Computed values

Calculations on a (10$\bar{1}$1)-oriented La$_{3}$O$_{6}$Sn surface [R$\bar{3}$] (outermost layer a half-occupied layer of Sn, subsurface O) with r2SCAN yield a specific surface energy of 0.80 J m-2.